First-principles data

When Co on Si's site near the interface of pseudomorphic Si0.75Ge0.25 on Si(001) (2.1 Å into the Si0.75Ge0.25 from interface 1, at a site bonded to 4 Si) is calculated with DFT (r2SCAN) (remark: one site in one model), the disproportionation energy U_eff for 2 D^q → D^(q+1) + D^(q−1), q = -1 is 0.37 eV.
We ran DFT-PBEsol on Mo migration by the interstitial mechanism in C (Fd-3m) (path: the lowest for long-range travel, charge 0) and found that its migration energy ΔE_m is 3.78 eV.
When vacancy-assisted Mg migration in V₂AlC (P6₃/mmc) (substituting for Al, as a complex with a vacant Al site) is calculated with PBEsol on r2SCAN geometries (remark: the same calculation in r2SCAN missed its lab check; diffusion in real samples may be far faster), the E_a for diffusion, equilibrium c_v, vs. bulk Al is 3.83 eV.
When the aqueous cleavage of the Si-O bond of SiF-O at a corner of the prism Si6O9, on the edge between its two triangles, whose other corners bear H (a cluster model of SiO2) by acid hydrolysis with H3O⁺ (3 further explicit waters, etchant at 1 mol/L, associative path) is calculated with r2SCAN-D4/SMD//B3LYP-D4 (remark: this method missed its lab check; in ωB97M-V/SMD it lies below a neighboring minimum, so is no barrier from that side; probably too high, as the hydronium must stay beside the bond), the G_rel of the 3rd TS (H transfer, T = 25 °C, zero at separated reactants) is 88.5 kJ mol⁻¹.
We ran r2SCAN+rVV10 on a single Cr adatom on Nb(110) and found that its nearest Nb neighbor distance in the transition-state geometry of the most favorable hop is 2.66 Å, its perpendicular height at the transition state for the most favourable hop, referenced to the clean surface's highest atom is 2.14 Å, its net Bader charge at the saddle point of the lowest-energy hopping path is 0.03 e and its magnitude of the Hirshfeld atomic spin population N↑ − N↓ of the adatom at the easiest hop's saddle point is 4.29 μ_B.
We ran hybrid DFT (HSE06) on the Hf-vacancy pair (Hf(In)–V(Ga)) in InGaZnO₄ (P2/m) (cations ordered, In site, first shell of 6 O with mean distance 2.19 Å, m_tot = 1 μB at q = -1 and 0 μB at q = -2) (remark: the carrier changes its orbital on the way; from an extrapolated curve; such barriers missed their lab check, and real ones can be far lower) and found that its classical hole capture barrier at charge -2 from the configuration coordinate diagram is 0.05 eV.
We ran DFT (r2SCAN) on an O atom (bonded to 1 In and 2 Ga; 3.05 Å from the defect) at interstitial H (charge -1; as a hydroxyl; nearest metals Ga at 2.5 Å, In at 2.7 Å, In at 2.8 Å, In at 3.0 Å and In at 3.1 Å) in amorphous In-Ga-O with In:Ga = 2:1 (remark: such values missed their lab check; a learned potential made the glass; it may ionize in a larger cell; metals trap two of the electrons, and in HSE06 such forms are almost never as stable as charge +1; includes a lasting rearrangement of the glass) and found that its C_Q(¹⁷O) is 5.84 MHz and its η_Q is 0.48.
We ran hybrid DFT (HSE06) on N on O's site near the interface of amorphous Al2O3 on amorphous In3GaZn2O8 (0.1 Å into the amorphous In3GaZn2O8 from interface 1, at a site bonded to 1 Al + 1 Ga + 1 In) (remark: one site in one model; shallow levels aren't counted; includes a wider rearrangement of the stack; a more oxidized form may be more stable; its depth differs with its charge) and found that its equilibrium charge state for E_F = E_VBM of a-In₃GaZn₂O₈ is 5 e and its stable charge state at the CBM of amorphous In₃GaZn₂O₈ is -1 e.
When a free-standing rutile (P42/mnm) GeO₂(110) slab with 4 cation layers (2×1 cell, 1 × (O → 2 Cl) on each face, 36 Å² cell) is calculated with r2SCAN+rVV10 (remark: not checked against measurements), the in-plane surface stress τ in the direction of the 5.75 Å cell vector (positive in tension) is 0.71 N/m, the diagonal component of the surface stress tensor perpendicular to the 5.75 Å lattice vector (tension taken as positive) is -1.21 N/m and the magnitude of the surface stress f_xy (x along the 5.75 Å cell edge) is 0.00 N/m.
We ran r2SCAN-D4/SMD//B3LYP-D4 with no outer waters on the aqueous conversion of [Y(H3SiO4)(OH)(H2O)6]⁺ (square antiprismatic, singlet, ligand bound by 1 O, protonated at O ×3) to [Y(H3SiO4)(OH)(H2O)5]⁺ (capped trigonal prismatic, singlet, ligand bound by 1 O, protonated at O ×3) (balanced by liquid water; ligand, in any protonation state: silicate) (remark: not checked against measurements) and found that its Gibbs energy change under standard-state conditions at 25 °C is 2.1 kJ mol⁻¹.
When Nb on Hf's site next to interstitial N in monoclinic HfO2 (P21/c) (charge -1, spin 1/2, about C1 symmetry, nucleus: Nb with 7 O at 2.00 to 2.33 Å and 1 N at 2.10 Å, part of the defect and with the most spin) is calculated with r2SCAN on HSE06 geometries (remark: this charge is never the stable one), the N↑ − N↓ in the atom's Voronoi cell is 0.773 electrons.
We ran HSE06 on r2SCAN geometries on a Zn atom (neighbours O at 1.94, 1.97 and 2.03 Å; H at 1.72 Å; nearest metal Ga at 2.76 Å; 1.72 Å from the defect) at an O vacancy holding one H (charge +1; as H on metal; the missing O was bonded to 1 Ga and 3 Zn; nearest metals Zn at 1.9 Å, Zn at 1.9 Å, Ga at 2.0 Å, Zn at 2.4 Å and Zn at 3.7 Å) in amorphous Ga-Zn oxide (Ga:Zn = 1:1) (remark: such values missed their lab check; a learned potential made the glass) and found that its electric quadrupole interaction constant C_Q(⁶⁷Zn) is 25.8 MHz and its η_Q is 0.51.
We ran r2SCAN+rVV10 on a shorted MIM capacitor with a wurtzite Al₀.₇₅Y₀.₂₅N(0001) dielectric and W(110) electrodes (8 cation planes thick, ordered alloy with zigzag chains of the rarer cation, bcc W strained to fit the film, single domain, planes counted from the interface that the polarization points away from) (remark: not checked against measurements; the electrode is strained by up to 5.4%; an interface reacted) and found that its out-of-plane polar cation–anion displacement in cation layer 1 is 0.60 Å, its out-of-plane polar cation–anion displacement in cation layer 2 is 0.59 Å, its out-of-plane polar cation–anion displacement in cation layer 3 is 0.59 Å, its out-of-plane polar cation–anion displacement in cation layer 4 is 0.59 Å, its out-of-plane polar cation–anion displacement in cation layer 5 is 0.59 Å and its out-of-plane polar cation–anion displacement in cation layer 6 is 0.60 Å.
We ran DFT (r2SCAN) on an In atom (bonded to 6 O; 3.75 Å from the defect) at an O vacancy holding two H (charge +2; as one H on metal and a hydroxyl; the missing O was bonded to 2 In and 2 Ga; nearest metals Ga at 1.7 Å, In at 2.3 Å, In at 2.4 Å, Ga at 2.6 Å and In at 3.5 Å) in amorphous 3:2:1 indium-gallium-zinc oxide (remark: not checked against measurements; a learned potential made the glass; without the cell's charged background, about 0.2 eV higher per unit of positive charge; with the core hole its sign may differ) and found that its initial-state In 1s core-level shift (CLS) from the mean In binding energy in the defect-free film is 0.41 eV and its defect-induced initial-state shift in the In 1s binding energy of the same atom is 0.02 eV.
We ran DD-r2SCAN on C on O's site next to a vacancy of O in beta-Ga2O3 (C2/m) (on the O site with 3 Ga neighbours at a mean 1.91 Å and the O site with 4 Ga neighbours at a mean 2.01 Å, net spin 1 μB at charge +1 and 0 μB at charge 0, in a metastable form at charge 0) (remark: one charge is never the lowest (negative U); such values missed their lab check) and found that its structural relaxation energy of the q = +1 state from the atomic positions of the q = 0 state is 1.47 eV, its Huang–Rhys factor on the q = +1 potential energy surface, starting from the q = 0 structure is 43, its accepting-mode phonon energy ħΩ for charge state +1, along the +1/0 configuration coordinate is 30 meV, its structural relaxation energy of the q = 0 state from the atomic positions of the q = +1 state is 1.10 eV, its Huang–Rhys factor on the q = 0 potential energy surface, starting from the q = +1 structure is 35 and its accepting-mode phonon energy ħΩ for charge state 0, along the +1/0 configuration coordinate is 26 meV.
When vacancy-assisted Bi migration in AuAl₂ (Fm3̄m) (substituting for Al, as a complex with a vacant Al site) is calculated with RPBE on r2SCAN geometries (remark: not checked against measurements; an upper bound; activation energies built on it missed their lab check), the activation energy for migration in three dimensions is 0.91 eV and the highest saddle-point energy for solute jumps, relative to the most stable solute–vacancy pair is 0.69 eV.